First-principles data

Task: estimate the r2SCAN+rVV10 result for P6_3mc CdBr2 (0001) [4H polytype]/F-43m AlP (110), coincidence cell 3.
Answer: interfacial work of separation 0.174 J m⁻², closest atomic contact across the interface 3.51 Å and interface dipole (ID) -0.102 eV

Task: estimate the r2SCAN+rVV10 result for P6_3/mmc NiAs (10-11)/I4/mmm La2BiO2 (103), coincidence cell 2.
Answer: interfacial work of separation 1.14 J m⁻², closest atomic contact across the interface 2.00 Å and contact potential difference 1.36 eV

Q: What does r2SCAN+rVV10 give for P6_3/mmc MoTe2 (0001)/C2/c Nb2O5 (001)?
A: The interfacial work of separation is 0.256 J m⁻², the closest atomic contact across the interface is 3.11 Å and the interface dipole (ID) is -0.335 eV.

Task: estimate the r2SCAN+rVV10 with HSE06 band edges result for a Fm-3m Al (111)/R-3m RbHoO2 (10-14) stack (remark: this method failed a lab check: a barrier's change between two metals on one substrate; 4f levels left out).
Answer: Schottky barrier height for electrons 1.36 eV and Schottky barrier height for holes 3.70 eV